Computed values

Cu₃S₃TaTe in R3m, shear strain of +3.38% between the [0001] and [1-100] directions by HSE06 -> calculated E_gap 2.41 eV
Ni₈Re in I4/mmm by MACE-MPA-0 (machine-learned potential) -> Voigt–Reuss–Hill shear modulus 107.7 GPa, Young's modulus (Voigt–Reuss–Hill average) 279.4 GPa, single-crystal elastic constant C11 391.2 GPa, single-crystal elastic constant C12 105.6 GPa, single-crystal elastic constant C13 183.8 GPa, single-crystal elastic constant C33 341.0 GPa
stannite Cu₂HgS₄Sn by N12 -> V/N 21.0 Å^3/atom
SSeW in R3m, 4 GPa by PBEsol on HSE06 bands + spin-orbit coupling -> electron mobility averaged over all directions at 300 K 893.5 cm²/(V s), μe in the basal plane at 300 K 799.5 cm²/(V s), electron mobility along the c axis at 300 K 1081 cm²/(V s), μp at 300 K (isotropic average) 640.5 cm²/(V s), basal-plane μp at 300 K 798.5 cm²/(V s), μh (∥ c, 300 K) 324.3 cm²/(V s)